[r2SCAN] NaKCl2 (R-3m), neutral V_Cl: formation energy of a vacancy of the most electronegative species = 4.92 eV, net moment change per monovacancy (ΔM_vac) = 1 μB
[r2SCAN] ScTi2N (Cmmm), neutral N vacancy: formation energy of a vacancy of the most electronegative species = 4.60 eV, net moment change per monovacancy (ΔM_vac) = 0.00 μB
[r2SCAN] CoNi3Si4 (Pm), neutral Si vacancy: formation energy of a vacancy of the most electronegative species = 2.34 eV, net moment change per monovacancy (ΔM_vac) = 0.00 μB
[r2SCAN] monoclinic HfO2, neutral V_O: formation energy of a vacancy of the most electronegative species = 6.77 eV, net moment change per monovacancy (ΔM_vac) = 0.00 μB
[r2SCAN] Co7Fe3 (C2/m), neutral V_Co: formation energy of a vacancy of the most electronegative species = 1.82 eV, net moment change per monovacancy (ΔM_vac) = -1.81 μB
[r2SCAN] NbZrC2 (R-3m), neutral V_C: formation energy of a vacancy of the most electronegative species = 0.65 eV, net moment change per monovacancy (ΔM_vac) = 0.00 μB
[r2SCAN] Ti5ZrC3 (C2/m), neutral V_C: formation energy of a vacancy of the most electronegative species = 2.31 eV, net moment change per monovacancy (ΔM_vac) = 0.00 μB
[r2SCAN] Ti5Ge4 (Pnma), neutral V_Ge: formation energy of a vacancy of the most electronegative species = 2.80 eV, net moment change per monovacancy (ΔM_vac) = 0.00 μB
[r2SCAN] Ti4HfN4 (I4/m), neutral V_N: formation energy of a vacancy of the most electronegative species = 3.46 eV, net moment change per monovacancy (ΔM_vac) = 0.00 μB
[r2SCAN] HfTi5C5 (C2/m), neutral C vacancy: formation energy of a vacancy of the most electronegative species = 1.04 eV, net moment change per monovacancy (ΔM_vac) = 0.00 μB
[r2SCAN] Zr5BN4 (I4/m), neutral V_N: formation energy of a vacancy of the most electronegative species = 3.62 eV, net moment change per monovacancy (ΔM_vac) = 0.00 μB
[r2SCAN] Ba3CaRu2O9 (P63/mmc), neutral O vacancy: formation energy of a vacancy of the most electronegative species = 3.54 eV, net moment change per monovacancy (ΔM_vac) = 0.00 μB